With r2SCAN meta-GGA, we obtain for SmSeO3Cl (Pnma, orthorhombic) an electron mass parallel to the b-axis of 1.6 m_0, an electron mass parallel to the c-axis of 7.5 m_0 and an electron mass parallel to the a-axis of 12 m_0.
Calculations on CdAgO2 (C2/m, monoclinic) with r2SCAN meta-GGA yield a B_0 of 127 GPa.